Computed values

Task: estimate the transition-state theory on rev-vdW-DF2//r²SCAN+rVV10 result for bis(ethylcyclopentadienyl)ruthenium adsorbed on a full inhibitor layer of octylphosphonic acid (bound by OctPO3H2 + OH* → PC8H18O3* + H2O; 4.1 per nm²) on amorphous SiO2 with 4.1×10¹⁴ OH/cm² (1.45 nm² slab cell, gas phase at 10 Pa) (remark: not checked against measurements; one patch of a glass that a learned potential made; the slab has a lower form; with estimated vibrations).
Answer: log10 of the equilibrium fractional coverage by the intact molecule at 250 °C, ignoring reactions -9.6

Q: What does transition-state theory on optB88-vdW//r²SCAN+rVV10 give for the reaction [C2H5O]* + HfCl4 → Cl* + [C2H5O]HfCl3 at a full inhibitor layer of ethanol (bound by EtOH → C2H5O* + ½ H2; 5.4 per nm²) on bare Co(0001) (1.47 nm² cell, gas at 10 Pa) (remark: not checked against measurements; with estimated vibrations)?
A: The base-10 logarithm of the product desorption rate constant in s⁻¹ at 250 °C is 12.8.

Q: What does r²SCAN+rVV10 give for the reaction SiH2I2 → SiH2I* + I* at a full inhibitor layer of butanethiol (bound by BuSH → C4H9S* + ½ H2; 6.1 per nm²), less one molecule per cell, on clean tungsten (110) surface (supercell area of 1.48 nm²) (remark: not checked against measurements; the inhibitors move aside, over an unknown barrier; the reference layer relaxed to a lower form; the top may be a constrained point on the way into the layer)?
A: The ΔE‡ relative to the separated reactants is -0.05 eV.

Q: What does transition-state theory on rev-vdW-DF2//r²SCAN+rVV10 give for the reaction C6H6N* + H2O → aniline + OH* at a full inhibitor layer of aniline (bound by aniline + OH* → C6H6N* + H2O; 3.8 per nm²) on disordered RuO2 layer on Ru(0001), with 3.8 OH per nm² (a model of ruthenium's native oxide) (1.57 nm² slab cell, gas phase at 10 Pa) (remark: r2SCAN+rVV10 missed its lab check on layers' densities and losses; a higher saddle may lie on the way; an upper limit; its electronic state is in doubt; one patch of a glass that a learned potential made)?
A: The log10 of net reaction events per site per second at 150 °C, disregarding competing reactions is -4.1, the log10 of net reaction events per site per second at 250 °C, disregarding competing reactions is -2.4, the log10 of net reaction events per site per second at 350 °C, disregarding competing reactions is -1.8 and the log10 of net reaction events per site per second at 450 °C, disregarding competing reactions is -1.5.

Q: What does rev-vdW-DF2//r²SCAN+rVV10 give for the reaction [C8H17O3P]H* + MoO2Cl2 → [C8H17O3P]MoOCl2(OH)* at a full inhibitor layer of octylphosphonic acid (bound by OctPO3H2 → PC8H18O3* + ½ H2; 5.9 per nm²), less one molecule per cell, on clean molybdenum (110) surface (supercell area of 1.54 nm²) (remark: not checked against measurements; an unconfirmed saddle; other bonds change too; the reference layer relaxed to a lower form)?
A: The ΔE‡ relative to the separated reactants is 0.35 eV and the barrier height measured from the adsorbed state is 1.11 eV.

Task: estimate the r²SCAN+rVV10 result for the reaction Rh(acac)3 → C15H20O6Rh* + H* (by C-H scission; Rh(acac)3 = tris(acetylacetonato)rhodium) on bare Ru(0001) (1.57 nm² cell).
Answer: Bader atomic charge of the Ru atom taking part in the reaction, at the transition state 0.06 e, Bader atomic charge of the C atom taking part in the reaction, at the transition state -0.09 e and Bader atomic charge of the H atom taking part in the reaction, at the transition state -0.03 e

Q: What does r²SCAN+rVV10 give for the reaction O-H* + HfCl4 → O-HfCl3* + HCl at a full inhibitor layer of butanethiol (bound by BuSH + OH* → C4H9S* + H2O; 3.8 per nm²) on OH-covered m-HfO2(-111) (terminal hydroxyls: 2.3 nm⁻², bridging hydroxyls: 2.3 nm⁻²) (supercell area of 1.31 nm²) (remark: not checked against measurements; from a constrained structure, not a true saddle; the true top may be higher)?
A: The ΔE‡ relative to the separated reactants is 0.54 eV, the barrier height measured from the adsorbed state is 1.61 eV and the shift of the transition-state energy by the inhibitor, inhibited less uninhibited surface, each at its best site is 3.02 eV.

Q: What does transition-state theory on optB88-vdW//r²SCAN+rVV10 give for the reaction F* + MoCl5 → Cl* + MoFCl4 on fluorine-functionalized amorphous Al2O3 at a coverage of 7.2 F/nm² (1.11 nm² slab cell, gas phase at 10 Pa) (remark: r2SCAN+rVV10 missed its lab check on sticking probabilities; includes a rearrangement of the surface; one patch of a glass that a learned potential made; other bonds change too; the adsorbed molecule has a nearly broken bond; the slab has a lower form; with estimated vibrations)?
A: The Arrhenius activation energy E_a with the adsorbed state as initial state, T = 250 °C is 0.34 eV, the log10 of the surface reaction rate constant relative to the adsorbed state, k in s⁻¹, T = 250 °C is 8.8 and the log10 of the site-normalized forward reaction rate in s⁻¹ at 250 °C, treating the reaction as irreversible is 4.1.

Q: What does transition-state theory on optB88-vdW//r²SCAN+rVV10 give for the reaction Ru(EtCp)2 → Ru(EtCp)* + EtCp* (Ru(EtCp)2 = bis(ethylcyclopentadienyl)ruthenium) at a full inhibitor layer of aniline (bound by aniline → C6H6N* + ½ H2; 3.0 per nm²) on clean rhodium (111) surface (0.99 nm² slab cell, gas phase at 10 Pa) (remark: not checked against measurements; a product has no bond to the surface, and might desorb; an unconfirmed saddle; crowded by its periodic images; its electronic state is in doubt; r2SCAN+rVV10's magnetism here may be an artefact; the inhibitors move aside, over an unknown barrier; the product can fall back, so it assumes a further step that takes 1 s; with estimated vibrations)?
A: The log10 of net reaction events per site per second at 150 °C, disregarding competing reactions is -32.4, the log10 of net reaction events per site per second at 250 °C, disregarding competing reactions is -25.7 and the log10 of net reaction events per site per second at 350 °C, disregarding competing reactions is -23.6.

Task: estimate the transition-state theory on r²SCAN+rVV10 result for bis(acetylacetonato)dicarbonylruthenium adsorbed on a full inhibitor layer of bis(dimethylamino)dimethylsilane (bound by SiMe2(NMe2)2 → SiC4H12N* + C2H6N*; 1.1 per nm²), less one molecule per cell, on bare TiN(100) (1.78 nm² cell) (remark: not checked against measurements; with estimated vibrations).
Answer: molecular desorption activation energy from the local Arrhenius slope at 250 °C 4.39 eV, base-10 logarithm of the Arrhenius A factor for non-dissociative desorption in s⁻¹ at 250 °C 22.1, 150 °C rate constant for desorption as the intact molecule, as log10(k/s⁻¹) -30.2, 250 °C rate constant for desorption as the intact molecule, as log10(k/s⁻¹) -20.2 and 350 °C rate constant for desorption as the intact molecule, as log10(k/s⁻¹) -13.4

Q: What does transition-state theory on rev-vdW-DF2//r²SCAN+rVV10 give for the reaction Ru(chd)(CO)2* + H2 → RuH(CO)2(chd·H)* on AlN(0001), with NH2 on three in four of the top Al atoms and NH3 on the rest, carrying the product of Ru(chd)(CO)3 → Ru(chd)(CO)2* + CO (1.00 nm² slab cell, gas phase at 10 Pa) (remark: not checked against measurements; the polar slab has an unscreened field; the surface rearranged as it relaxed)?
A: The log10 of the surface reaction rate constant relative to the adsorbed state, k in s⁻¹, T = 250 °C is 8.9.

Q: What does HSE06-D3(BJ)//r²SCAN+rVV10 give for the reaction N-H* + Ru(PhEt)(Et-chd) → N-Ru(Et-chd)(PhEt·H)* (Ru(PhEt)(Et-chd) = (1-ethyl-1,4-cyclohexadiene)(ethylbenzene)ruthenium) on a-Si3N4 with 4.3 F/nm² and 4.3 NH/nm² (supercell area of 1.16 nm²) (remark: not checked against measurements; its edge-sharing tetrahedra may be unusually reactive; one patch of a glass that a learned potential made; the slab has a lower form)?
A: The energy change from isolated reactants to adsorbed products, surface annealed is -0.21 eV.

Task: estimate the r²SCAN+rVV10 result for the reaction Ru(EtCp)2 → C14H17Ru* + H* (by C-H scission; Ru(EtCp)2 = bis(ethylcyclopentadienyl)ruthenium) at a full inhibitor layer of acetic acid (bound by AcOH + OH* → C2H3O2* + H2O; 4.1 per nm²), less one molecule per cell, on OH-terminated a-MoO3 (4.1 OH/nm²) as a model for molybdenum native oxide (supercell area of 1.46 nm²) (remark: not checked against measurements; a structure isn't fully relaxed; one patch of a glass that a learned potential made; the reference layer relaxed to a lower form).
Answer: adsorbed-product state energy with respect to the isolated reactants -0.49 eV

Q: What does transition-state theory on optB88-vdW//r²SCAN+rVV10 give for the reaction AlEt3 → AlEt2* + Et* (AlEt3 = triethylaluminium) at a full inhibitor layer of butanethiol (bound by BuSH → C4H9S* + ½ H2; 6.1 per nm²) on clean copper (111) surface (1.48 nm² slab cell, gas phase at 10 Pa) (remark: not checked against measurements; a higher saddle may lie on the way; a surface atom is drawn up, over an unknown barrier; an inhibitor lifts off the surface, over an unknown barrier; from a constrained structure, not a true saddle; includes a rearrangement of the surface; the inhibitors move aside, over an unknown barrier; the top may be a constrained point on the way into the layer; with estimated vibrations)?
A: The log10 of the surface reaction rate constant relative to the adsorbed state, k in s⁻¹, T = 250 °C is -6.7.

Q: What does HSE06-D3(BJ)//r²SCAN+rVV10 give for (cyclopentadienyl)tris(dimethylamido)hafnium adsorbed on Si(110), with one H on each top Si atom (1.25 nm² cell) (remark: not checked against measurements)?
A: The molecular adsorption energy (negative if bound) is -0.73 eV.

Task: estimate the optB88-vdW//r²SCAN+rVV10 result for the reaction Ru(dmbd)(CO)3 → Ru(dmbd)(CO)2* + CO* (Ru(dmbd)(CO)3 = tricarbonyl(2,3-dimethylbutadiene)ruthenium) on bare NiSi(010) slab cut from the Pnma cell with b as its shortest edge (supercell area of 1.13 nm²) (remark: r2SCAN+rVV10 missed its lab check on barriers; a lower, reacted state exists; includes a rearrangement of the surface; the slab has a lower form).
Answer: barrier height measured from the adsorbed state 0.44 eV

Q: What does rev-vdW-DF2//r²SCAN+rVV10 give for the reaction Mo(C6H6)2 → Mo(C6H6)* + C6H6 on wurtzite CoO(0001) with 5.7 bridging OH per nm² (a model of cobalt's native oxide) (1.40 nm² cell) (remark: not checked against measurements; a structure isn't fully relaxed; this method nearly closes the oxide's gap)?
A: The adsorbed-product state energy with respect to the isolated reactants is -0.79 eV and the reaction energy between isolated reactants and isolated products is -0.88 eV.

Q: What does r²SCAN+rVV10 give for the reaction Ru(EtCp)2 → C14H17Ru* + H* (by C-H scission; Ru(EtCp)2 = bis(ethylcyclopentadienyl)ruthenium) at a full inhibitor layer of aniline (bound by aniline → C6H6N* + ½ H2; 4.3 per nm²), less one molecule per cell, on bare NiAl(110) (0.92 nm² cell)?
A: The Bader atomic charge of the Al atom taking part in the reaction, at the transition state is 1.89 e, the Bader atomic charge of the C atom taking part in the reaction, at the transition state is -0.39 e and the Bader atomic charge of the H atom taking part in the reaction, at the transition state is -0.21 e.